Calculated properties

ωB97X-D3(BJ) run on gas-phase reaction Si(CH3)2(N(CH3)2)2 + C6H5OH → Si(CH3)2(OC6H5)(N(CH3)2) + HN(CH3)2, second reactant: a molecular model of a phenolic hydroxyl; surface modeled: an oxidised carbon mask, or a resist finished: newly formed Si–O bond distance in product 1 = 1.68 Å, Si-O Mayer BO (bond formed, product 1) = 1.08, Hirshfeld charge of Si in the first product = 0.46 e, r(H–N) for the bond formed in the second product = 1.01 Å, Mayer bond order (MBO) of the newly formed H–N bond in the second product = 0.98